According to PBEsol, HfO2: polar orthorhombic HfO2 with 1 La and 1 Zr added, and 2 Hf and 1 O removed, in charge state −2, structure f9d074 has an energy change from the start of -0.37 eV.

According to PBEsol, Si: silicon with 1 Pd and 2 H added, and 1 Si removed, in charge state −1, structure 93c13d has an energy change from the start of -0.65 eV.